Cu₃CsS₃ [Pm3̄n, #223]; r²SCAN; total magnetic moment per atom 0.0 Bohr magnetons per atom
ordered Ga₀.₂Al₀.₈ [I4/mmm, #139]; r2SCAN, from the Fermi surface; average plasma frequency ω_p 11.49 eV
BP₇O₁₀N₆ [P1, #1]; r²SCAN; bulk elastic modulus 59 GPa
Sc2InS4 [C2/m], (201) surface; r²SCAN; E_surf 0.5 J/m²
MgBeMn2Al4Mo3O16 [P3m1], (11-20) surface; r²SCAN; E_surf 1.6 J/m²
Y₂LaC₆ [C2/m, #12]; r²SCAN; ΔE_f -0.3 eV per atom
Sr8Zr2Ta19Fe14Co2Ir5Ge5Sb16S8 [Imm2], gap: HSE06, wavelength: 365, period: 100, width: 30, height: 150; Meep, on r2SCAN with the gap of HSE06; wire-grid PER at 365 nm 43.6 dB; TM transmittance of the wire-grid polarizer at 365 nm 62 %
MoRb₃O₄ [P2₁/c, #14]; r2SCAN+U; calculated density 4.14 g/cm³; E_compound − E_competing phases -10 meV/atom
NaBiTeSe [F-43m]; Boltzmann equation in r2SCAN+rVV10; r2SCAN BTE coherent share of κ_lat at 300 K 21.16 %; κ_ph anisotropy ratio (max/min, 300 K, r2SCAN-BTE) 1.00; smallest principal value of the lattice thermal conductivity tensor at 300 K from the Boltzmann transport equation with r²SCAN 1.09 W/m·K; mean ratio of phonon line width to phonon frequency at 300 K (DFT-BTE, r2SCAN) 4.83 %; average lattice thermal conductivity at 300 K from the Boltzmann transport equation with r2SCAN 1.09 W/m·K
Y8N7 [Fm-3m]; r²SCAN; intrinsic resistivity at 300 K 28 uOhm cm
Sc6O5N [Pmmm]; r²SCAN; modulus of elasticity in shear 125 GPa; elastic modulus (E) 309 GPa
NbInO₂F [P4/mmm, #123]; r²SCAN; modulus of elasticity in shear 61 GPa; elastic modulus (E) 160 GPa
β-platinum(II) iodide; r2SCAN+rVV10; max. principal κ_L (300 K, BTE, r2SCAN) 1.99 W/m·K
Pt4SeS3 [P2], (100) surface; r²SCAN; E_surf 1.2 J/m²
TiAlBO₅ [Pnnm, #58]; a search for other structures (r2SCAN+U, from learned potentials' guesses); energy above this phase of the most stable alternative polymorph from a structure search 11 meV/atom
Cu₂O₃ (copper(III) oxide) [Fdd2, #43], temperature: 600, bands: hse06, doping: 21; Boltzmann transport with scattering in proportion to the density of states (r2SCAN's bands fitted to HSE06's, with spin-orbit coupling); Seebeck coefficient at 600 K and an electron concentration of 10²¹ cm⁻³ with a scattering rate proportional to the density of states -75 μV/K; Seebeck coefficient at 600 K and a hole concentration of 10²¹ cm⁻³ with a scattering rate proportional to the density of states 213 μV/K